Calculations on gaseous Si(NH3) (name: amminesilicon) with CCSD(T)//ωB97X-D3(BJ) (remark: not checked against measurements) yield a vertical ionisation energy (VIE) of 6.52 eV, an adiabatic IP of 6.44 eV, an electron affinity (adiabatic, anion in loosely held pieces) of 0.70 eV and an anion VDE (anion is a weakly bound complex of fragments) of 1.60 eV.

Calculations on the reaction Hf(NMe2)4 → Hf(NMe2)3* + NMe2* (dissociative adsorption) on bare (10-10) surface of wurtzite ZnO (cell cross-section 1.34 nm² parallel to the surface) with r²SCAN+rVV10 yield a zero-point vibrational energy (ZPVE) correction to the adsorption energy of the reactant before it reacts of -0.03 eV and a difference in zero-point energy between the product and the separated reactants (product minus reactants) of -0.03 eV.